Computed values

unsupported (112) nanosheet comprising 8 cationic layers of t-Hf₀.₅Zr₀.₅O₂ (P42/nmc), Miller indices referred to a 3.6 × 3.6 × 5.2 Å cell, alternating Hf and Zr planes, 3 HCl adsorbed per 37 Å² cell on each surface by r2SCAN+rVV10 (remark: not checked against measurements; it may have no barrier to the lower form; sensitive to the arrangement of H; only metastable) → average bond length of 3-fold cation-coordinated OH at the termination with the lower vacuum level 2.26 Å, average Bader charge of OH bonded to 3 cations on the surface with the lower vacuum level -0.70 e, average bond length of 1-fold cation-coordinated H₂O at the termination with the lower vacuum level 2.22 Å, atoms-in-molecules (AIM) charge averaged over H₂O species bonded to 1 cation on the face with the lower-lying vacuum level -0.01 e
substrate-free HfO₂ film 5 cation layers thick, cut parallel to the (111) plane of the cubic Fm-3m crystal, 44 Å² surface cell, 4 H₂O added to each of the top and bottom faces by r2SCAN+rVV10 (remark: not checked against measurements; the film left that phase as it relaxed, and what it became depends on the search) → avg. M–OH bond length (surface OH, bound to 3 cations) 2.33 Å, average net charge from Bader analysis of surface OH attached to 3 metal centers -0.71 e, average M–H₂O bond length for surface H₂O coordinated to 1 cation 2.48 Å, average Bader charge of surface H₂O bonded to 1 cation -0.02 e